Computed values

Q: What does Boltzmann transport at a constant relaxation time (r2SCAN's bands fitted to HSE06's, with spin-orbit coupling) give for InSbSi2Te6 (R3) (temperature: 600, bands: hse06, doping: 19)?
A: The thermopower at 600 K for 10¹⁹ cm⁻³ hole doping within the constant scattering time approximation is 499 μV/K, the transport effective mass at a hole density of 10¹⁹ cm⁻³ and 600 K is 1.09 m_e, the Nv*K* for 10¹⁹ holes/cm³ at T = 600 K is 3.3, the power factor S²σ at optimal hole doping at 600 K for a relaxation time of 10 fs is 33.7 μW/(cm K²), the maximum p-type power factor along the best axis at 600 K (τ = 10 fs) is 39.1 μW/(cm K²) and the p-type power factor anisotropy at 600 K (best-axis peak over worst-axis value at the same doping) is 1.7.

Task: estimate the Boltzmann transport at a constant relaxation time (r2SCAN's bands fitted to HSE06's, with spin-orbit coupling) result for Pb6Bi4SnTe11Se2 (P-1) (temperature: 600, bands: hse06, doping: 19).
Answer: thermopower at 600 K for 10¹⁹ cm⁻³ hole doping within the constant scattering time approximation 366 μV/K, transport effective mass at a hole density of 10¹⁹ cm⁻³ and 600 K 0.80 m_e, Nv*K* for 10¹⁹ holes/cm³ at T = 600 K 2.2, power factor S²σ at optimal hole doping at 600 K for a relaxation time of 10 fs 18.5 μW/(cm K²), maximum p-type power factor along the best axis at 600 K (τ = 10 fs) 25.3 μW/(cm K²) and p-type power factor anisotropy at 600 K (best-axis peak over worst-axis value at the same doping) 2.3